Simulation summary

Compound	Symmetry	Case	Functional	Remark	Isotropic ⁸⁹Y hyperfine coupling a [MHz]	Axial ⁸⁹Y hyperfine coupling b (A∥ = a + 2b) [MHz]
cubic Y2O3	Ia-3	F on O's site next to F on O's site, charge +1, spin 1/2, about C1 symmetry, nucleus: Y with 6 O at 2.28 to 2.33 Å, 3.89 Å from the atom with the most spin	HSE06	hardly checked against measurements for such a metal; this charge is never the stable one; the orbital term is left out, and may be large; the isotropic part lacks core polarization	-19.0	-1.11
monoclinic zirconium oxide	-	Ti_Zr–Y_Zr pair, charge 0, spin 1/2, about C1 symmetry, nucleus: Y with 7 O at 2.16 to 2.47 Å, part of the defect, 4.61 Å from the atom with the most spin	PBEsol on HSE06 geometries	a lower, rearranged state exists; the isotropic part lacks core polarization	-4.32	-1.43